Computed values

When the complex formed by a Ba-for-Hf substitution and a Zr-for-Hf substitution in baddeleyite-type HfO2 is calculated with HSE06 (remark: the host may rearrange around Ba_Hf–Zr_Hf(0)), the net magnetic moment of the defect with charge 0 is 0 Bohr magnetons.